Calculated properties

Within RPBE on rescaled r2SCAN geometries, a free-standing 2.2 nm thick (111) film of Rh [Fm-3m] (10 atomic layers, 300 K, current along [1-21]) (remark: not checked against measurements; functionals differ widely on its moments) is found to have a Sharvin conductance per unit width of 51.1 G₀/nm, a ballistic electrical conductance divided by cross-section area of 1.78 ×10¹⁵ S/m², a specific ballistic conductance (G/A) divided by its bulk value of 0.788 and an electrical conductivity normalized to the bulk value for the same constant relaxation time of 0.647.
Within r2SCAN+rVV10, supported Au_5 cluster on bare β-phase Mo2N(001) (most stable configuration found, no reaction with the surface) (remark: this method missed its lab check; the slab's magnetism may be an artefact) is found to have an average adatom–adatom binding energy per atom of the cluster, isolated-adatom reference (positive = attractive) of 0.06 eV, a single-atom removal energy, referenced to an isolated adatom on the surface of 0.56 eV, an energy per atom above the bulk-metal reference of -0.22 eV, an Eb = (E_slab + n E_atom − E_cluster/slab)/n of 4.04 eV and a splitting energy into 3-atom + 2-atom adsorbed clusters of 2.62 eV.